First-principles data

- B2NP, two-dimensional (2D) nanosheet: DFT-PBEsol calculated smallest direct gap 1.703 eV
- ordered Li3Pb2Ta0.5Nb0.5N4 (space group C2), on the lattice of Li6Ba4TaNbN8: LC-ωPBE onset of strong absorption (10 per μm) 7.179 eV, reflectance at 589 nm 14.60 %, refractive index at 589 nm 2.237, extinction coefficient at 589 nm 0.000, refractive index at 193 nm 2.790, extinction coefficient at 193 nm 0.000
- Y2Pd12BiP (space group I4/mmm): SevenNet-0 (machine-learned potential) energy of formation -0.52 eV/atom
- Ag4In2Sn (space group R-3m): vdW-DF-cx (remark: doubtful: it includes the strain energy of another functional's geometry) energy of formation 0.05 eV/atom
- MnPt2Co (space group I4/mmm): DFT-PBEsol (remark: not the ground state) volume 13.3 Å³/atom
- HfMoSi2C4 (space group P3m1): DFT-r2SCAN elastic constant C33 371.0 GPa, elastic constant C44 22.74 GPa, Poisson's ratio (Hill average) 0.363
- ordered In0.75Ga0.25P (space group Amm2), +0.75% biaxial strain in the (001) plane: PET-OMat-S (machine-learned potential) volume 25.2 Å³/atom
- ordered Ba0.25Sr0.75Se0.25Te0.75 (space group Amm2), -2% biaxial strain in the (010) plane: GLLB-SC hole mass (harmonic mean over directions) 0.496 m_e
- CrRu5Si4 (space group P4/mmm): r²SCAN+SOC (remark: not the ground state) density of states within about 0.2 eV of the Fermi level 0.272 states/eV per atom, largest spin moment on one atom 2.761 μB, largest orbital moment on one atom, in size 0.006 μB
- Rh4Zn3Bi (space group I4/mmm): MS-B86bl calculated band gap 0.00 eV
- Ca3Al3Sn2NbO14 (space group P321): revTPSS volume 12.9 Å³/atom
- Sr2CdO3 (space group I4/mmm): HSE12 calculated band gap 3.16 eV
- NiCo2Ge2 (space group Pmma): PET-OMat-S (machine-learned potential) bulk modulus 173 GPa
- Ru5Co3PtNi (space group P4mm), on the lattice of Fe5Co3PtNi: DFT (LDA) density of states within about 0.2 eV of the Fermi level 1.315 states/eV per atom, spin polarisation near the Fermi level -16.03 %, largest spin moment on one atom 0.833 μB
- MnPdN2 (space group I-42d): DFT-r2SCAN (remark: doubtful: the cell's symmetry or starting geometry may have kept it from a lower structure) mean distance to the nearest neighbour 1.861 Å, shortest distance from N to its first shell of neighbours 1.773 Å, longest distance from N to its first shell of neighbours 1.773 Å
- Hf2PdSi2 (space group P4/mbm): DFT-r2SCAN volume 16.4 Å³/atom
- CI3F3Sn (space group C2/m): r²SCAN+D3(BJ) calculated band gap 2.40 eV
- Hf3Ni4 (space group I4/mmm): DFT-PBEsol density of states within about 0.2 eV of the Fermi level 0.948 states/eV per atom
- rocksaline MgWN2: DFT (LDA) (remark: doubtful) mean electron mass 0.65 m_e
- Ir2Rh4Al3Cd3 (space group Pmmm): PET-OMat-S (machine-learned potential) volume 15.3 Å³/atom
- BaCa2Cu2Si2 (space group R-3m), on the lattice of BaCa2Cu2Ga2: DFT-r2SCAN density of states within about 0.2 eV of the Fermi level 0.483 states/eV per atom
- Mn2RuGa (space group P4/mmm): SCAN net moment 0.00 μB/atom; vs experiment: Mn2RuGa (C1b, F-43m): saturation moment per atom = 0.1 μB (cubic film)
- Ta3WTi2C6 (space group P-3m1), -1% uniaxial strain along [11-20]: r²SCAN+rVV10 density of states within about 0.4 eV of the Fermi level 0.311 states/eV per atom, energy relative to the unstrained cell 1.689 meV/atom, uniaxial stress, positive in tension -5.297 GPa
- N (space group P63/mmc), at 0.5 GPa: rev-vdW-DF2 volume 19.3 Å³/atom